[r²SCAN+rVV10] trigonal Sn2GeAs4 (#156): theoretical density = 5.53 g/cm3, decomposition energy (negative if stable) = 127 meV per atom, cohesive energy = 3.27 eV atom⁻¹, electronic DOS g(EF) = 0.09 per eV per atom